Computed values

| compound | system | method | remark | log10 of the uptake rate on Ru(0001) over that on SiOCH (150 °C) | log10 of the uptake rate on Ru(0001) over that on SiOCH (250 °C) | log10 of the uptake rate on Ru(0001) over that on SiOCH (350 °C) |
|---|---|---|---|---|---|---|
| bare Ru(0001) vs. methylated amorphous SiO2 standing in for SiOCH, σ(Si-CH3) = 2.8 nm⁻², σ(OH) = 1.4 nm⁻² | initial uptake of bis(cyclopentadienyl)ruthenium after the inhibitor butanal (100 Pa; a full layer wherever it stays), precursor at 10 Pa | transition-state theory on r2SCAN+rVV10 (no better than guessing on published processes) | this method missed its lab check on sticking probabilities; first steps on ideal surfaces, not a film's selectivity; one patch of a glass that a learned potential made; the slab may have a lower form; this approach missed its lab check on selectivity; uptake on Ru(0001) may be too high; uptake on SiOCH may be too low | 7.5 | 5.2 | 3.6 |